DFT results

| crystal | case | method | remark | stable charge state at the a-InGaZnO4 VBM [e] | equilibrium defect charge in the n-type limit, E_F = E_C of amorphous InGaZnO4 [e] |
|---|---|---|---|---|---|
| single oxygen vacancy with an added NH unit near the amorphous Al2O3/amorphous InGaZnO4 heterointerface | within non-crystalline Al2O3, 2.0 Å from interface no. 1 | HISS | one site in one model; shallow levels aren't counted; includes a wider rearrangement of the stack; a charge that is stable in HSE06 wasn't tried in r2SCAN | 3 | 0.00 |